Simulation summary

DFT (r2SCAN) predicts that Sb2(AsO4)(PO4) in #2 has a conduction-band effective mass of 1.84 m_0.
DFT (r2SCAN) predicts that SrZnAsH in P3m1 has a conduction-band effective mass of 0.18 m_0.
r2SCAN+rVV10 gives RhPS in #198 a conduction-band effective mass of 1.54 m_0.
r2SCAN+rVV10 predicts that Lu2GeS4 in #12 has a conduction-band effective mass of 0.61 m_0.
DFT (r2SCAN) predicts that RaBaS2 in #166 has a conduction-band effective mass of 0.46 m_0.
HSE06 with spin-orbit coupling where it matters gives AlSiTe3 in #162 (carriers: electrons) a conduction-band effective mass of 0.49 m_0.
DFT (r2SCAN) predicts that NaGeN in P63mc has a conduction-band effective mass of 0.27 m_0.
r2SCAN+D4 gives Cd6Se5Br2 in I-4m2 a conduction-band effective mass of 0.16 m_0.